Computed values

r²SCAN+D3(BJ) predicts that ordered Sn0.1Ge0.9 (Imm2) (remark: doubtful: it includes the strain energy of another functional's geometry) has a formation energy from the elements of 0.02 eV/atom.